Crystal	System	Method	Remark	Result
bulk GaAs (F-43m) in which 1.56% of the gallium sites are occupied by beryllium (impurity density 3.4×10²⁰ cm⁻³)	periodic charge-neutral doping, pristine r2SCAN lattice constants, SOC not included	LAK on r2SCAN geometries	not checked against measurements	Fermi level position below the VBM in a rigid-band model of the undoped host with the same number of holes 0.141 eV; DOS at the Fermi level in the rigid-band approximation (undoped host, same hole density) 3.7e+21 per eV per cm³
VF5 in solid form	chain structure, space group Pnma, 8 formula units per primitive cell	rev-vdW-DF2	-	mass density 2.865 g/cc; shortest of the three unit-cell edge lengths 5.449 Å; second-largest lattice constant 7.488 Å; largest unit cell dimension 16.583 Å